DFT results

Task: estimate the r²SCAN+rVV10//rev-vdW-DF2 result for NH3/CoSi(100) with mixed Co/Si termination (remark: the same calculation in rev-vdW-DF2 missed its lab check on binding energies; the slab's lower magnetic state isn't used).
Answer: adsorption free energy in the harmonic approximation at 200 °C and 10 Pa -0.20 eV, adsorption free energy in the harmonic approximation at 300 °C and 10 Pa 0.03 eV and adsorption free energy in the harmonic approximation at 400 °C and 10 Pa 0.25 eV

Q: What does ωB97M-V//r²SCAN+rVV10 give for the reaction GaCl3(NH3)2* + 3 H* (on O) → Ga vacancy holding 3 H + GaCl3(NH3)2(g) at a top Ga atom (originally bonded to 3 O) on bare β-Ga2O3(010) (1.37 nm² cell) (remark: not checked against measurements; a state may be metastable; the surface is metastable, as it has a lower form)?
A: The E_des(etch product) is 3.37 eV.

Q: What does LAK on r²SCAN geometries give for an O atom (bonded to 1 In and 3 Ga; 3.21 Å from the defect) at an O vacancy holding one H (charge +1; as H on metal; the missing O was bonded to 2 Ga and 1 Zn; nearest metals Ga at 1.8 Å, Zn at 2.0 Å, Ga at 2.8 Å, Zn at 3.2 Å and In at 3.3 Å) in amorphous InGaZnO4 (remark: such values missed their lab check; a learned potential made the glass)?
A: The C_Q(¹⁷O) is -3.44 MHz.

Q: What does HSE06 ΔSCF on r²SCAN+rVV10 geometries give for a Cl atom (bonded to Si; accepting an H bond from N; one of 2 alike) of intact adsorbed SiCl4 on β-Si3N4(0001) (6.0 NH2/nm², 6.0 NH/nm²) (surface concentration Γ = 0.67 nm⁻²) (remark: not checked against measurements)?
A: The Cl 2p3/2 binding energy shift relative to Cl bonded to Si in gas-phase SiCl4 is -4.09 eV.